Crystal	System	Method	∠(Cl–La–Cl)_max [deg]
gaseous LaCl3(CO)⁻	doublet, anion of: carbonyltrichlorolanthanum	ωB97X-D3(BJ)	115